With r2SCAN+SOC, we obtain for Ba3InP3 in No. 64 a hole-band spin splitting of 0.00 meV, a linear-in-k valence-band spin-splitting parameter of 0.00 eV Å, a conduction-band spin splitting of 0.00 meV and a spin-splitting coefficient αCB of 0.00 eV Å.

With r2SCAN+SOC, we obtain for LiMgRhH6 in P-43m a hole-band spin splitting of 1 meV, a spin-orbit split-off energy of the conduction band of 0.00 eV and a conduction-band spin splitting of 0.00 meV.

Calculations on C20H18N4O4 in No. 2 with r2SCAN+SOC yield a hole-band spin splitting of 0.00 meV, a linear-in-k valence-band spin-splitting parameter of 0.00 eV Å, a conduction-band spin splitting of 0.00 meV and a spin-splitting coefficient αCB of 0.00 eV Å.

With r2SCAN+SOC, we obtain for AgZnInSe3 in No. 8 a hole-band spin splitting of 2 meV, a linear-in-k valence-band spin-splitting parameter of 0.16 eV Å, a conduction-band spin splitting of 1 meV and a spin-splitting coefficient αCB of 0.14 eV Å.